Simulation summary

## film of Nb on 4H-SiC(0001)
DFT-r2SCAN results
energy per unit interface area: 0.59 J/m^2

## VSi2 on Si(001), with segregated S
DFT-r2SCAN results
energy per unit interface area: 1.51 J/m^2

## Pd on InAs(110)
DFT-r2SCAN results
energy per unit interface area: -1.30 J/m^2

## film of HfRu on InP(110)
DFT-r2SCAN results
energy per unit interface area: 0.55 J/m^2

## film of Tb on GaAs(110)
DFT-r2SCAN results
energy per unit interface area: -3.13 J/m^2

## film of TiTe on GaN(0001)
DFT-r2SCAN results
energy per unit interface area: -0.93 J/m^2

## film of TiOs on InAlP2(001)
DFT-r2SCAN results
energy per unit interface area: 0.62 J/m^2

## film of TiIr3 on ZnO(0001)
DFT-r2SCAN results
energy per unit interface area: 0.09 J/m^2